Chevrel-phase SrMo$_6$S$_8$(10$\bar{1}$1) slab, outermost layer Sr, subsurface S and, on the other side, outermost layer S, subsurface MoS
functional: DFT (r2SCAN)
mean surface energy: 0.62 J/m²
mean tensile surface stress averaged over directions: -0.3 N/m